one F atom replacing one O atom in amorphous In-Ga-Zn oxide (In:Ga:Zn atomic ratio 1:4:1), O site with bonds to Ga (1.81, 1.91 Å) and In (2.12 Å) before defect formation, εF at the CBM, μ = ½E(F2) and ½E(O2)
functional: HISS
remark: a learned potential made the glass; not checked against measurements; one site in one model
formation energy in charge state +1: -0.63 eV
formation energy in charge state -1: 0.65 eV

CHCHCO on the (211) surface of rhodium
functional: r2SCAN+rVV10//rev-vdW-DF2
remark: the same calculation in rev-vdW-DF2 missed its lab check; the slab's lower magnetic state isn't used
formation energy relative to CH4(g), H2O(g) and H2(g): 3.19 eV

H interstitial defect in the vicinity of the nitrided SiO2/4H-SiC{0001} polar-face interface, 1.2 Å into the amorphous SiO2 from interface 2, the C face, (000-1), of 4H-SiC against nitrided SiO2, bonded to 1 N at charge +1, bonded to 1 C at charge -1, Fermi level at the VBM of 4H-SiC, against H2 molecules
functional: HISS
remark: one site in one model; not checked against measurements
defect formation energy in charge state +1: -1.94 eV

CH2CNHC adsorbed on Ru(0001)
functional: r2SCAN+rVV10//rev-vdW-DF2
remark: the same calculation in rev-vdW-DF2 missed its lab check
formation energy relative to CH4(g), NH3(g) and H2(g): 3.40 eV

V_O defect in the interface region of a-HfO2 on a-In3GaZn2O8, layer: amorphous In3GaZn2O8, distance from interface 2: 0.7 Å, bonded atoms: 1 Hf + 3 In, Fermi level: VBM of a-In3GaZn2O8, reference: O2 molecules
functional: DFT (r2SCAN)
remark: one site in one model; not converged with the cell's size; a lower structure may be missing; not checked against measurements
defect formation energy in charge state +2: 0.58 eV

HfHNCl(ads) on HfN(100) with Hf/N termination
functional: optB88-vdW//rev-vdW-DF2
remark: the same calculation in rev-vdW-DF2 missed its lab check
formation energy relative to Hf(s), HCl(g), NH3(g) and H2(g): -3.90 eV

CH3N(CH2)CH2 on the (111) surface of nickel
functional: RPBE//rev-vdW-DF2
remark: the same calculation in rev-vdW-DF2 missed its lab check
formation energy relative to CH4(g), NH3(g) and H2(g): 4.37 eV

oxygen vacancy (V_O) close to the interface between amorphous SiO2 and amorphous InGaZnO4 (model 2), 2-coordinated site (all Si) in a-SiO2, 1.7 Å away from interface 1, EF at the top of the a-InGaZnO4 valence band, μ set by molecular O2
functional: DFT (r2SCAN)
remark: one site in one model; a nearby site is lower; a lower state of another sort isn't counted; includes a wider rearrangement of the stack; not converged with the cell's size; not checked against measurements
defect formation energy in charge state +1: 4.84 eV

CH on the (0001) surface of cobalt
functional: RPBE//rev-vdW-DF2
remark: the same calculation in rev-vdW-DF2 missed its lab check
ΔEf [CH4(g)/H2(g) reference]: 1.51 eV

CH3C(CH)NCHCHN(ads) on NiAl(110) with Al/Ni termination
functional: r2SCAN+rVV10//rev-vdW-DF2
remark: the same calculation in rev-vdW-DF2 missed its lab check
formation energy relative to CH4(g), NH3(g) and H2(g): 6.30 eV

self-trapped holes (a peroxide at charge +2) in amorphous In-Zn oxide (In:Zn = 1:3), on atoms within a few Å of an O site at the top of the valence band, originally bonded to Zn at 1.91 Å, Zn at 2.06 Å, Zn at 2.08 Å, In at 2.15 Å, Fermi level at the conduction band minimum, against the perfect film
functional: DD-PBE0
remark: a learned potential made the glass; not checked against measurements, and a related check on crystals missed; one site in one model
formation energy in charge state +2: 3.55 eV

an interstitial O2 molecule in amorphous InGaZnO4 of low density (4.75 g/cm³), at a site beside a void where it rests at charge 0 as a triplet O2 molecule, with O bonded to no metal, and O bonded to no metal, Fermi level at the conduction band minimum, against O2 gas
functional: HISS
remark: a learned potential made the glass; not checked against measurements, and a related check on crystals missed; without dispersion; one site in one model; includes a lasting rearrangement of the glass
formation energy in charge state -2: -1.02 eV